With CCSD(T)//PBE0-D3(BJ), we obtain for the gas-phase reaction SnH3(vinyl) → SnH4 + C2H2 (remark: not checked against measurements) an enthalpy of reaction at 298 K of 149.4 kJ/mol. With r2SCAN+rVV10//PBE0-D3(BJ), we obtain for the gas-phase reaction RuO2 → RuO + O (remark: not checked against measurements; spin-orbit coupling is treated only roughly) an enthalpy of reaction at 298 K of 520.0 kJ/mol. With ωB97M(2)//PBE0-D3(BJ), we obtain for the gas-phase reaction Sn(OiPr)4 + NH3 → Sn(NH2)(OiPr)3 + iPrOH (remark: not checked against measurements) an enthalpy of reaction at 298 K of 31.5 kJ/mol. Calculations on the gas-phase reaction Si(iBu)(OMe)3 → SiH(OMe)3 + Me2C=CH2 with CCSD(T)//PBE0-D3(BJ) (remark: not checked against measurements) yield an enthalpy of reaction at 298 K of 114.9 kJ/mol. With PBE0-D3(BJ)//ωB97X-D3(BJ), we obtain for the gas-phase reaction of PtCl2(CO)2 with HI giving the oxidative-addition product PtHCl2I(CO)2 (remark: the same calculation in ωB97M-V missed its lab check on transition metals' reaction enthalpies) a ΔH$_{rxn}$ at 298 K of 77.7 kJ/mol. Calculations on the gas-phase reaction Bi(OtBu)3 + H2O → Bi(OH)(OtBu)2 + tBuOH with PBE0-D3(BJ) (remark: not checked against measurements) yield an enthalpy of reaction at 298 K of 1.4 kJ/mol and a reaction entropy ΔS$_r$ (298 K, 1 bar) of 37 J/(mol K). With ωB97M-V//ωB97X-D3(BJ), we obtain for the gas-phase reaction Si(CH3)3(OCH3) + Si(NH2)4 → Si(CH3)3(NHSi(NH2)3) + CH3OH (second reactant: a molecular model of an amino group; surface modeled: silicon nitride) (remark: not checked against measurements) a ΔH$_{rxn}$ at 298 K of 36.3 kJ/mol, a Gibbs free energy of reaction at 100 °C and 1 bar of 37.4 kJ/mol, a Gibbs free energy of reaction at 200 °C and 1 bar of 38.0 kJ/mol, a Gibbs free energy of reaction at 300 °C and 1 bar of 38.8 kJ/mol and a Gibbs free energy of reaction at 400 °C and 1 bar of 39.6 kJ/mol. Calculations on the insertion channel of the gas-phase SiF$_2$ + TaI$_5$ reaction leading to Ta(SiF$_2$I)I$_4$ with PW6B95-D3(BJ)//ωB97X-D3(BJ) (remark: the same calculation in ωB97M-V missed its lab check on transition metals' reaction enthalpies; the bond is only partly broken in the product) yield a ΔH$_{rxn}$ at 298 K of -130.2 kJ/mol. Calculations on the gas-phase reaction HCl + cyclo[OSiH2OSiH2OSiH2OSiH2] → HOSiH2OSiH2OSiH2OSiH2Cl (second reactant: a molecular model of a siloxane ring of four Si; surface modeled: silica) with ωB97M-V//ωB97X-D3(BJ) (remark: not checked against measurements) yield a ΔH$_{rxn}$ at 298 K of 8.0 kJ/mol, a Gibbs free energy of reaction at 100 °C and 1 bar of 53.2 kJ/mol, a Gibbs free energy of reaction at 200 °C and 1 bar of 65.3 kJ/mol, a Gibbs free energy of reaction at 300 °C and 1 bar of 77.3 kJ/mol and a Gibbs free energy of reaction at 400 °C and 1 bar of 89.2 kJ/mol. With ωB97M(2)//PBE0-D3(BJ), we obtain for the gas-phase reaction AsF3 + H2O → AsF2(OH) + HF (remark: not checked against measurements) an enthalpy of reaction at 298 K of 17.0 kJ/mol. Calculations on the protolytic elimination of HCl from TaCl$_5$ + HCOOH to form Ta(HCOO)Cl$_4$ in the gas phase with PBE0-D3(BJ)//ωB97X-D3(BJ) (remark: the same calculation in ωB97M-V missed its lab check on transition metals' reaction enthalpies) yield a ΔH$_{rxn}$ at 298 K of -14.0 kJ/mol. With r2SCAN+rVV10//PBE0-D3(BJ), we obtain for the gas-phase reaction SiI3N(C(CH3)(NCH3))(CH3) → CH3NC(CH3)NCH2 + SiHI3 (remark: not checked against measurements) an enthalpy of reaction at 298 K of 221.5 kJ/mol. With PBE0-D3(BJ), we obtain for the gas-phase reaction MgMe2 + H2O → MgMe(OH) + CH4 (remark: not checked against measurements) an enthalpy of reaction at 298 K of -130.9 kJ/mol and a reaction entropy ΔS$_r$ (298 K, 1 bar) of -4 J/(mol K). Calculations on the gas-phase reaction Al(MeCp)I2 → Al(MeCp)I + I with CCSD(T)//PBE0-D3(BJ) (remark: not checked against measurements) yield an enthalpy of reaction at 298 K of 314.5 kJ/mol. Calculations on the gas-phase reaction Ta(NtBu)(NEtMe)3 + H2 → Ta(NtBu)H(NEtMe)2 + HNEtMe with ωB97M-V//PBE0-D3(BJ) (remark: not checked against measurements) yield an enthalpy of reaction at 298 K of 78.1 kJ/mol, a Gibbs energy change on reaction at 298 K and 1 bar of 55 kJ/mol, a Gibbs energy change on reaction at 500 K and 1 bar of 38 kJ/mol and a Gibbs energy change on reaction at 700 K and 1 bar of 23 kJ/mol. With ωB97M-V//PBE0-D3(BJ), we obtain for the gas-phase reaction AlH2(Me-amd) → AlH2(CH3) + CH3NCNCH3 (Me-amd: N,N'-dimethylacetamidinate) (remark: not checked against measurements) an enthalpy of reaction at 298 K of 272.2 kJ/mol. With ωB97M-V//ωB97X-D3(BJ), we obtain for the gas-phase protolysis Rh(cod)Cp + HCl → Rh(cod)Cl + CpH (cod: 1,5-cyclooctadiene) (remark: this method missed its lab check on transition metals' reaction enthalpies) a ΔH$_{rxn}$ at 298 K of 80.0 kJ/mol, a Gibbs free energy of reaction at 100 °C and 1 bar of 64.2 kJ/mol, a Gibbs free energy of reaction at 200 °C and 1 bar of 60.0 kJ/mol, a Gibbs free energy of reaction at 300 °C and 1 bar of 55.9 kJ/mol and a Gibbs free energy of reaction at 400 °C and 1 bar of 51.9 kJ/mol. Calculations on the gas-phase reaction SiMe3(NMe2) + HF → SiMe3F + HNMe2 with r2SCAN-D4//PBE0-D3(BJ) (remark: not checked against measurements) yield an enthalpy of reaction at 298 K of -100.6 kJ/mol. Calculations on the gas-phase reaction Hf(NHtBu)(NMe2)3 → Hf(NH2)(NMe2)3 + Me2C=CH2 with CCSD(T)//PBE0-D3(BJ) (remark: not checked against measurements) yield an enthalpy of reaction at 298 K of 71.1 kJ/mol. Calculations on the gas-phase reaction N2 → 2 N with RPBE//PBE0-D3(BJ) (remark: not checked against measurements) yield an enthalpy of reaction at 298 K of 964.3 kJ/mol. With PBE0-D3(BJ)//ωB97X-D3(BJ), we obtain for the gas-phase silylation ScCp2Cl + SiH4 → Sc(SiH3)Cp2 + HCl (remark: not checked against measurements) a ΔH$_{rxn}$ at 298 K of 186.5 kJ/mol. With r2SCAN-D4//PBE0-D3(BJ), we obtain for the gas-phase reaction As(OEt)3 → AsH(OEt)2 + MeCHO (remark: not checked against measurements) an enthalpy of reaction at 298 K of 107.7 kJ/mol. Calculations on the gas-phase reaction RhCl(CO)2 → Rh(CO)2 + Cl with ωB97M(2)//PBE0-D3(BJ) (remark: not checked against measurements) yield an enthalpy of reaction at 298 K of 370.5 kJ/mol. Calculations on the gas-phase reaction GaH2(iPr) → GaH + C3H8 with r2SCAN-D4//PBE0-D3(BJ) (remark: not checked against measurements) yield an enthalpy of reaction at 298 K of 49.2 kJ/mol.